Relaxed structures from a DFT study of the ligand transfer F* + AlCl(CH3)2 → CH3* + AlFCl(CH3), which hands CH3 to a top Ti atom (originally bonded to 4 O and 2 F) on fluorinated anatase TiO2(101), with 10.3 F per nm²

They can include metastable forms and reference structures, such as a clean host or a free molecule. Learned potentials proposed many of the starting structures, and made any amorphous part.

A slab (AlC2ClF24H6O84Ti48), relaxed in r2SCAN+rVV10 with the first 42 atoms held:
166
Lattice="11.3252 0 0 0 10.2475 0 0 0 32.5" pbc="T T F"
F 3.767 3.546 6.002
F 7.538 3.544 6.002
F 11.314 3.545 6
F 1.879 8.669 6.002
F 5.65 8.667 6.001
F 9.429 8.669 6.001
F 3.764 1.224 7.089
F 7.542 1.224 7.09
F 11.317 1.224 7.089
F 1.877 6.347 7.089
F 5.652 6.347 7.089
F 9.429 6.348 7.089
Ti 3.766 3.128 7.697
Ti 7.542 3.128 7.697
Ti 11.317 3.127 7.695
Ti 1.878 8.25 7.697
Ti 5.652 8.25 7.697
Ti 9.428 8.251 7.696
O 1.878 3.411 7.979
O 5.653 3.412 7.982
O 9.428 3.411 7.98
O 3.765 8.535 7.982
O 7.541 8.535 7.98
O 11.316 8.536 7.98
O 3.765 4.921 8.495
O 7.541 4.921 8.493
O 11.316 4.92 8.493
O 1.878 10.044 8.495
O 5.653 10.044 8.493
O 9.428 10.045 8.494
Ti 3.766 0.142 8.724
Ti 7.541 0.141 8.724
Ti 11.317 0.142 8.724
Ti 1.879 5.265 8.725
Ti 5.654 5.265 8.725
Ti 9.43 5.266 8.725
O 3.767 1.957 9.402
O 7.542 1.957 9.403
O 11.316 1.958 9.403
O 1.879 7.081 9.402
O 5.655 7.081 9.403
O 9.43 7.081 9.403
O 1.878 4.925 10.568
O 5.654 4.924 10.57
O 9.427 4.925 10.568
O 3.767 10.05 10.568
O 7.54 10.05 10.565
O 11.316 10.05 10.566
Ti 3.765 1.677 11.264
Ti 7.541 1.68 11.265
Ti 11.316 1.68 11.263
Ti 1.88 6.8 11.265
Ti 5.654 6.804 11.267
Ti 9.428 6.801 11.265
O 1.879 2.029 11.463
O 5.652 2.03 11.461
O 9.429 2.03 11.463
O 3.767 7.148 11.465
O 7.541 7.148 11.466
O 11.317 7.147 11.465
O 3.767 3.504 12.035
O 7.539 3.505 12.036
O 11.316 3.505 12.033
O 1.88 8.628 12.025
O 5.653 8.627 12.029
O 9.429 8.628 12.024
Ti 1.878 3.856 12.226
Ti 5.652 3.858 12.215
Ti 9.429 3.857 12.224
Ti 3.765 8.979 12.223
Ti 7.542 8.983 12.219
Ti 11.317 8.977 12.217
O 3.765 0.59 12.907
O 7.538 0.596 12.9
O 11.317 0.59 12.902
O 1.884 5.714 12.909
O 5.652 5.708 12.91
O 9.428 5.714 12.906
O 1.879 3.557 14.098
O 5.65 3.552 14.105
O 9.429 3.559 14.099
O 3.763 8.683 14.097
O 7.544 8.694 14.087
O 11.32 8.68 14.087
Ti 3.761 0.285 14.775
Ti 7.543 0.295 14.773
Ti 11.316 0.293 14.769
Ti 1.881 5.412 14.778
Ti 5.658 5.416 14.782
Ti 9.426 5.417 14.777
O 1.878 0.647 14.968
O 5.65 0.651 14.966
O 9.428 0.656 14.958
O 3.769 5.757 14.986
O 7.541 5.762 14.972
O 11.318 5.766 14.97
O 3.767 2.118 15.549
O 5.653 7.247 15.507
O 9.428 7.244 15.538
O 7.536 2.122 15.552
O 11.316 2.118 15.553
O 1.884 7.24 15.552
Ti 5.65 2.468 15.724
Ti 7.539 7.595 15.745
Ti 11.317 7.584 15.741
Ti 1.878 2.463 15.757
Ti 9.428 2.466 15.751
Ti 3.772 7.58 15.756
O 1.879 4.349 16.432
O 9.421 4.355 16.435
O 3.761 9.47 16.435
O 7.544 9.494 16.419
O 11.31 9.469 16.41
O 5.668 4.34 16.452
O 1.894 2.196 17.614
O 5.637 2.165 17.628
O 9.419 2.197 17.609
O 3.825 7.309 17.612
O 7.496 7.343 17.579
O 11.313 7.32 17.605
Ti 11.312 9.173 18.246
Ti 1.884 4.043 18.265
Ti 5.652 4.047 18.288
Ti 9.43 4.043 18.266
Ti 3.744 9.143 18.265
Ti 7.552 9.137 18.252
O 3.769 4.381 18.518
O 11.322 4.377 18.504
O 1.868 9.535 18.451
O 5.649 9.488 18.517
O 9.432 9.527 18.457
O 7.539 4.34 18.56
O 7.532 0.75 19.042
O 11.31 0.763 19.016
O 1.881 5.873 19.037
O 9.432 5.862 19.04
O 3.77 0.725 19.095
O 5.655 5.847 19.107
Ti 5.66 1.049 19.222
Ti 1.873 1.044 19.333
Ti 9.434 1.044 19.311
Ti 11.324 6.171 19.316
Ti 7.554 6.128 19.388
Ti 3.769 6.165 19.38
F 1.886 2.945 19.911
F 5.637 2.909 19.927
F 9.452 2.942 19.913
F 3.528 8.049 19.882
F 7.724 8.062 19.88
F 11.316 8.085 19.89
F 1.788 0.61 21.012
F 9.431 0.61 21.003
F 11.298 5.772 21.017
F 5.724 0.564 21.052
F 3.746 5.699 21.055
C 7.61 5.73 21.376
F 5.585 8.159 21.412
H 7.591 4.642 21.502
H 6.726 6.2 21.814
H 8.522 6.151 21.807
Al 5.681 9.513 22.41
H 8.203 9.459 22.767
Cl 3.817 9.952 23.302
C 7.337 9.714 23.381
H 7.484 0.485 23.75
H 7.351 9.056 24.254

A slab (AlC2ClF24H6O84Ti48), relaxed in r2SCAN+rVV10 with the first 42 atoms held:
166
Lattice="11.3252 0 0 0 10.2475 0 0 0 32.5" pbc="T T F"
F 3.767 3.546 6.002
F 7.538 3.544 6.002
F 11.314 3.545 6
F 1.879 8.669 6.002
F 5.65 8.667 6.001
F 9.429 8.669 6.001
F 3.764 1.224 7.089
F 7.542 1.224 7.09
F 11.317 1.224 7.089
F 1.877 6.347 7.089
F 5.652 6.347 7.089
F 9.429 6.348 7.089
Ti 3.766 3.128 7.697
Ti 7.542 3.128 7.697
Ti 11.317 3.127 7.695
Ti 1.878 8.25 7.697
Ti 5.652 8.25 7.697
Ti 9.428 8.251 7.696
O 1.878 3.411 7.979
O 5.653 3.412 7.982
O 9.428 3.411 7.98
O 3.765 8.535 7.982
O 7.541 8.535 7.98
O 11.316 8.536 7.98
O 3.765 4.921 8.495
O 7.541 4.921 8.493
O 11.316 4.92 8.493
O 1.878 10.044 8.495
O 5.653 10.044 8.493
O 9.428 10.045 8.494
Ti 3.766 0.142 8.724
Ti 7.541 0.141 8.724
Ti 11.317 0.142 8.724
Ti 1.879 5.265 8.725
Ti 5.654 5.265 8.725
Ti 9.43 5.266 8.725
O 3.767 1.957 9.402
O 7.542 1.957 9.403
O 11.316 1.958 9.403
O 1.879 7.081 9.402
O 5.655 7.081 9.403
O 9.43 7.081 9.403
O 1.877 4.925 10.567
O 5.655 4.925 10.568
O 9.429 4.925 10.569
O 3.765 10.049 10.566
O 7.541 10.05 10.565
O 11.315 10.049 10.568
Ti 3.768 1.679 11.264
Ti 7.543 1.678 11.265
Ti 11.315 1.682 11.266
Ti 1.879 6.8 11.265
Ti 5.655 6.801 11.265
Ti 9.427 6.799 11.266
O 1.878 2.026 11.464
O 5.655 2.028 11.464
O 9.43 2.029 11.464
O 3.766 7.149 11.463
O 7.541 7.149 11.464
O 11.316 7.149 11.464
O 3.767 3.505 12.028
O 7.543 3.504 12.037
O 11.316 3.504 12.032
O 1.877 8.628 12.027
O 5.653 8.628 12.028
O 9.43 8.627 12.028
Ti 1.88 3.854 12.222
Ti 5.655 3.855 12.225
Ti 9.428 3.859 12.228
Ti 3.767 8.979 12.217
Ti 7.541 8.981 12.223
Ti 11.315 8.981 12.209
O 3.767 0.59 12.902
O 7.548 0.593 12.901
O 11.315 0.587 12.907
O 1.879 5.713 12.907
O 5.654 5.714 12.906
O 9.427 5.713 12.91
O 1.879 3.554 14.092
O 5.651 3.559 14.097
O 9.435 3.56 14.106
O 3.761 8.682 14.091
O 7.542 8.688 14.089
O 11.314 8.676 14.093
Ti 3.771 0.294 14.771
Ti 7.544 0.292 14.773
Ti 11.317 0.296 14.778
Ti 1.881 5.409 14.775
Ti 5.658 5.413 14.775
Ti 9.419 5.408 14.784
O 1.88 0.644 14.965
O 5.656 0.648 14.962
O 9.433 0.647 14.975
O 3.767 5.765 14.974
O 7.54 5.77 14.969
O 11.314 5.762 14.972
O 3.769 2.118 15.545
O 7.545 2.122 15.541
O 11.317 2.116 15.549
O 1.874 7.238 15.547
O 5.652 7.246 15.535
O 9.429 7.245 15.537
Ti 1.883 2.458 15.749
Ti 3.768 7.588 15.739
Ti 11.311 7.589 15.707
Ti 5.659 2.46 15.756
Ti 9.427 2.464 15.762
Ti 7.537 7.597 15.757
O 1.885 4.341 16.421
O 5.673 4.347 16.433
O 0.005 9.458 16.428
O 3.769 9.478 16.422
O 7.544 9.49 16.421
O 9.405 4.356 16.453
O 1.882 2.187 17.609
O 5.663 2.185 17.61
O 9.43 2.19 17.618
O 3.772 7.325 17.599
O 7.536 7.345 17.6
O 11.285 7.29 17.608
Ti 1.892 4.033 18.255
Ti 5.663 4.033 18.265
Ti 9.417 4.011 18.287
Ti 3.773 9.169 18.255
Ti 7.544 9.157 18.261
Ti 11.316 9.187 18.27
O 3.767 4.352 18.502
O 11.315 4.4 18.468
O 1.885 9.5 18.504
O 5.659 9.511 18.497
O 9.434 9.507 18.488
O 7.551 4.335 18.576
O 11.322 0.74 19.039
O 3.769 0.756 19.035
O 1.891 5.881 18.974
O 5.645 5.863 18.992
O 7.548 0.76 19.061
O 9.443 5.84 19.173
Ti 11.318 6.194 19.194
Ti 1.892 1.04 19.331
Ti 5.662 1.037 19.338
Ti 3.775 6.162 19.294
Ti 9.423 1.021 19.366
Ti 7.539 6.145 19.378
F 5.632 2.936 19.918
F 9.484 2.903 19.92
F 1.845 2.951 19.904
F 0.004 8.065 19.887
F 3.786 8.067 19.893
F 7.571 8.099 19.901
F 1.895 0.634 21.025
F 5.643 0.602 21.027
F 9.44 0.55 21.038
F 0.226 5.749 21.009
F 3.758 5.752 20.995
C 7.223 5.882 21.351
H 7.236 4.797 21.51
H 6.279 6.322 21.675
H 8.066 6.348 21.87
F 9.693 4.392 22.268
Al 10.896 5.454 22.734
Cl 10.092 7.397 23.098
H 1.502 3.902 23.28
C 1.076 4.796 23.743
H 1.872 5.539 23.823
H 0.786 4.524 24.76

A slab (CF23H3O84Ti48), relaxed in r2SCAN+rVV10 with the first 42 atoms held:
159
Lattice="11.3252 0 0 0 10.2475 0 0 0 32.5" pbc="T T F"
F 3.767 3.546 6.002
F 7.538 3.544 6.001
F 11.314 3.545 6
F 1.879 8.669 6.002
F 5.65 8.667 6.001
F 9.429 8.669 6.001
F 3.764 1.224 7.089
F 7.542 1.224 7.09
F 11.317 1.224 7.089
F 1.877 6.347 7.089
F 5.652 6.347 7.089
F 9.429 6.348 7.089
Ti 3.766 3.128 7.697
Ti 7.542 3.128 7.697
Ti 11.317 3.127 7.695
Ti 1.878 8.25 7.697
Ti 5.652 8.25 7.697
Ti 9.428 8.251 7.696
O 1.878 3.411 7.979
O 5.653 3.412 7.982
O 9.428 3.411 7.98
O 3.765 8.535 7.982
O 7.541 8.535 7.98
O 11.316 8.536 7.98
O 3.765 4.921 8.495
O 7.541 4.921 8.493
O 11.316 4.92 8.493
O 1.878 10.044 8.495
O 5.653 10.044 8.493
O 9.428 10.045 8.494
Ti 3.766 0.142 8.724
Ti 7.541 0.141 8.724
Ti 11.317 0.142 8.724
Ti 1.879 5.265 8.725
Ti 5.654 5.265 8.725
Ti 9.43 5.266 8.725
O 3.767 1.957 9.402
O 7.542 1.957 9.403
O 11.316 1.958 9.403
O 1.879 7.081 9.402
O 5.655 7.081 9.403
O 9.43 7.081 9.403
O 1.877 4.925 10.569
O 5.654 4.926 10.568
O 9.429 4.925 10.568
O 3.766 10.05 10.567
O 7.541 10.05 10.565
O 11.316 10.05 10.567
Ti 3.767 1.679 11.264
Ti 7.541 1.68 11.265
Ti 11.316 1.678 11.264
Ti 1.878 6.801 11.265
Ti 5.655 6.802 11.265
Ti 9.427 6.802 11.265
O 1.879 2.028 11.463
O 5.653 2.029 11.464
O 9.429 2.029 11.464
O 3.766 7.15 11.464
O 7.542 7.15 11.464
O 11.317 7.149 11.465
O 3.766 3.505 12.031
O 7.541 3.505 12.034
O 11.316 3.504 12.033
O 1.878 8.628 12.029
O 5.653 8.628 12.029
O 9.429 8.628 12.028
Ti 1.879 3.855 12.223
Ti 5.653 3.857 12.224
Ti 9.43 3.856 12.223
Ti 3.766 8.979 12.22
Ti 7.541 8.983 12.219
Ti 11.317 8.978 12.221
O 3.765 0.59 12.905
O 7.541 0.594 12.9
O 11.318 0.59 12.906
O 1.879 5.714 12.908
O 5.653 5.714 12.907
O 9.429 5.714 12.907
O 1.879 3.557 14.097
O 5.651 3.56 14.099
O 9.43 3.56 14.1
O 3.765 8.682 14.095
O 7.541 8.69 14.089
O 11.318 8.682 14.095
Ti 3.766 0.29 14.773
Ti 7.541 0.297 14.774
Ti 11.316 0.291 14.773
Ti 1.878 5.414 14.776
Ti 5.657 5.416 14.776
Ti 9.425 5.416 14.776
O 1.879 0.645 14.97
O 5.652 0.651 14.965
O 9.431 0.651 14.965
O 3.767 5.766 14.976
O 7.541 5.772 14.969
O 11.316 5.766 14.975
O 3.766 2.12 15.546
O 7.541 2.123 15.546
O 11.317 2.12 15.546
O 1.879 7.241 15.546
O 5.653 7.247 15.538
O 9.43 7.246 15.537
Ti 1.879 2.461 15.749
Ti 9.43 2.463 15.749
Ti 3.768 7.585 15.747
Ti 7.541 7.601 15.744
Ti 11.315 7.585 15.747
Ti 5.653 2.463 15.75
O 1.879 4.348 16.43
O 5.664 4.351 16.436
O 9.419 4.352 16.436
O 3.764 9.472 16.428
O 7.541 9.495 16.418
O 11.319 9.472 16.428
O 1.878 2.192 17.614
O 5.647 2.19 17.614
O 9.435 2.19 17.613
O 3.773 7.316 17.613
O 11.31 7.315 17.613
O 7.541 7.353 17.592
Ti 1.879 4.032 18.261
Ti 5.652 4.03 18.264
Ti 9.431 4.029 18.264
Ti 3.767 9.164 18.261
Ti 7.542 9.165 18.258
Ti 11.316 9.164 18.261
O 7.541 4.334 18.542
O 3.762 4.373 18.504
O 11.32 4.373 18.504
O 1.879 9.498 18.505
O 5.653 9.509 18.497
O 9.43 9.509 18.496
O 3.764 0.749 19.042
O 11.319 0.749 19.042
O 7.542 0.766 19.043
O 1.879 5.874 19.042
O 5.652 5.857 19.049
O 9.431 5.857 19.05
Ti 1.879 1.037 19.331
Ti 5.655 1.036 19.328
Ti 9.427 1.036 19.328
Ti 7.541 6.138 19.309
Ti 3.765 6.162 19.32
Ti 11.316 6.162 19.319
F 1.879 2.94 19.913
F 5.633 2.937 19.92
F 9.449 2.937 19.92
F 3.773 8.069 19.907
F 7.542 8.091 19.893
F 11.311 8.069 19.907
F 1.879 0.615 21.027
F 5.655 0.608 21.024
F 9.427 0.607 21.024
F 3.781 5.754 21.023
F 11.302 5.754 21.022
C 7.538 5.821 21.332
H 7.528 4.734 21.471
H 6.645 6.269 21.772
H 8.438 6.253 21.772
